First-principles data

[r2SCAN+rVV10] layered hexagonal (held flat) Al0.67Sc0.33N with Zn on 4.17% of the cation sites and Hf on 4.17% of the cation sites, stress-free, one quasi-random Al28Sc16Hf2Zn2N48 cell: Q_Bader(Al), mean = 2.51 e, Q_Bader(Sc), mean = 1.88 e, Q_Bader(Hf), mean = 2.35 e, Q_Bader(Zn), mean = 1.08 e, Q_Bader(N), mean = -2.23 e